Simulation summary

Calculations on AsH3 on the clean rutile SnO2(110) surface (coverage 0.78 per nm², intact) with r2SCAN+rVV10 (remark: at best metastable, as a reacted form is lower in r2SCAN+rVV10) yield a net QTAIM charge of the adsorbate of 0.26 e and a shift in the local vacuum level above the surface upon adsorption of -0.83 eV.

With LAK on r2SCAN geometries, we obtain for a Zn atom (bonded to 5 O at 2.01 to 2.30 Å) in amorphous In-Ga-Zn oxide (In:Ga:Zn = 1:2:1) (defect-free, quenched sample 1) (remark: such values missed their lab check; a learned potential made the glass; the sign means little, as η is near 1) a ⁶⁷Zn quadrupole coupling C_Q (eQV_zz/h) of -19.6 MHz.

With CCSD(T)//ωB97X-D3(BJ), we obtain for gaseous Si(iPr)Cl3 (name: trichloro(isopropyl)silane) (remark: not checked against measurements) a vertical ionisation energy (VIE) of 10.87 eV, an adiabatic ionization energy (AIE) of 9.85 eV and a vertical detachment energy of the anion of 2.39 eV.

Calculations on an O vacancy holding two H in amorphous In-Ga-Zn oxide (In:Ga:Zn = 1:3:2) (mean over sites) with HSE06 + transition-state theory with r2SCAN prefactors (remark: a learned potential made the glass; not checked against measurements) yield a log10 of the rate per second for two metal-bound H converting to H2, lowest-barrier path, charge 0, at 100 °C of -4.4, a log10 of the rate per second for two metal-bound H converting to H2, lowest-barrier path, charge 0, at 250 °C of 0.8 and a log10 of the rate per second for two metal-bound H converting to H2, lowest-barrier path, charge 0, at 400 °C of 3.7.

Calculations on potassium incorporated on the tungsten sublattice (KW) in 2H-tungsten disulfide (in the growth that favours it most, with chemical potentials relative to the elements of -2.6 eV for K and -2.74 eV for W) with r2SCAN+rVV10 with HSE06 band edges (remark: the defect may not keep this charge in a larger cell; not checked against measurements) yield a defect formation energy at the valence band maximum (q = +1) of 7.49 eV.

With r2SCAN+rVV10, we obtain for the reaction [C6H6N]* + MoCl5 → Cl* + [C6H6N]MoCl4 at a full inhibitor layer of aniline (bound by aniline + OH* → C6H6N* + H2O; 4.5 per nm²), less one molecule per cell, on amorphous Al2O3 with 7.2 OH per nm² (1.11 nm² cell) (remark: not checked against measurements; from a constrained structure, not a true saddle; one patch of a glass that a learned potential made; the slab has a lower form) a transition-state energy relative to the separated reactants of -0.47 eV and an activation energy from the adsorbed state of 0.28 eV.

Calculations on a single Cu adatom on W(110) with Zr in a quarter of its top layer with RPBE (remark: the same calculation in r2SCAN+rVV10 missed its lab check on metal adatoms; the added element's arrangement is assumed) yield an adatom adsorption energy E_ads (gas-phase atom as zero, negative if bound) of -3.179 eV.

Calculations on Zn solute in NiAl (nickel monoaluminide) (space group Pm-3m) (rich limits set by the pure elements or spontaneous vacancies, ignoring other compounds) with RPBE on r2SCAN geometries (remark: the same calculation in r2SCAN missed its lab check; this route is in doubt) yield an equilibrium Ea for Ni-vacancy-assisted diffusion from the ground-state site, Ni-rich of 5.32 eV, an equilibrium activation energy for diffusion by the Al vacancy mechanism, relative to its most stable site (Ni-rich limit) of 2.53 eV, an equilibrium activation energy for diffusion by the Ni vacancy mechanism, relative to its most stable site (Al-rich limit) of 2.41 eV and an equilibrium Ea for Al-vacancy-assisted diffusion from the ground-state site, Al-rich of 3.78 eV.

With transition-state theory on ωB97M-V, we obtain for the gas-phase reaction CoCl2(tmeda) + H2 → CoHCl(tmeda) + HCl (tmeda: tetramethylethylenediamine) (remark: not checked against measurements; the saddle lies below the separated products; oxidative addition wasn't searched) a log10 of the pseudo-first-order rate constant in s⁻¹ at 100 Pa of co-reactant and 200 °C of -9.8, a log10 of the pseudo-first-order rate constant in s⁻¹ at 100 Pa of co-reactant and 300 °C of -7.4 and a log10 of the pseudo-first-order rate constant in s⁻¹ at 100 Pa of co-reactant and 400 °C of -5.7.

With r²SCAN, we obtain for N diffusion along the Rh(111)/Ti-terminated TiN(111) coincidence interface (matched at 16:13 surface cells, rotated by 13.9°, TiN strained by -0.4% and -0.4%) (remark: this method missed its lab check; an idealized interface) a [-101] diffusion activation energy, migration plus any defect formation of 2.10 eV, a [1-21] diffusion activation energy, migration plus any defect formation of 2.10 eV, a minimum activation energy over directions, referenced to bulk diffusion of 0.86 eV and an Ea,gb(min) − Ea,bulk + ΔE_seg of -1.17 eV.

With ωB97M-V//ωB97X-D3(BJ), we obtain for the splitting of the free MoS⁺ molecular ion into a singly charged molybdenum cation and a neutral sulfur atom (remark: not checked against measurements) a dissociation energy D_0 of 3.22 eV.

Calculations on thermally driven ALD of NiSi on nickel/silicon-terminated NiSi(111), dosing the diazadiene complex [Ni(iPr-dad)2] and then Si3H8 (doses: 10 Pa for 2 s then 100 Pa for 10 s, with 5 s purges, iPr-dad: 1,4-diisopropyl-1,4-diazabutadiene) with a mean-field microkinetic model on rev-vdW-DF2 (worse than guessing on published processes) (remark: this model missed its lab check; growth from the precursor alone may be false; the model has no sink for the precursor's carbon, so any that stays limits growth; no growth of NiSi, with solid C favoured; that may be false, as this functional puts deposition too far uphill) yield a net growth per cycle (GPC) of Ni at 200 °C of 0.00 atoms/nm², a net growth per cycle (GPC) of Si at 200 °C of 0.00 atoms/nm², a net growth per cycle (GPC) of Ni at 400 °C of 0.00 atoms/nm² and a net growth per cycle (GPC) of Si at 400 °C of 0.00 atoms/nm².